First-principles data

a free-standing (10-10) film of 6 cation layers cut from wurtzite (P63mc) ZnO, 2×1 cell, bare, doped with 1 Ga for Zn and 1 N for O per 34 Å² cell, dopants in the outermost cation layer / one-shot HSE06 on r²SCAN+rVV10 orbitals and geometries (remark: the same calculation in r2SCAN+rVV10 missed its lab check) / segregation energy from the film's middle (negative if favorable) -0.786 eV per Ga
pseudomorphic Al0.25Ga0.75As on GaAs(001), Al atom (bonded to 4 As at 2.44 to 2.47 Å; 3.2 Å from the defect's centre; 3.5 Å into the Al0.25Ga0.75As from the interface) at interstitial H (charge +1; 5.6 Å into the Al0.25Ga0.75As from the interface) in a stack / PBEsol ΔSCF on HSE06 geometries (remark: atoms' shifts narrowly missed their lab check; one small model of the interface; the alloy is an ordered stand-in; the frozen core made Al's shifts 12% off in test molecules) / core-level Al 2p binding-energy shift (relative to the mean line inside the Al0.25Ga0.75As without the defect) 0.24 eV / initial-state part of the Al 2p shift (relative to the mean line inside the Al0.25Ga0.75As without the defect) 0.25 eV / final-state (screening) part of the Al 2p shift (relative to the mean line inside the Al0.25Ga0.75As without the defect) -0.01 eV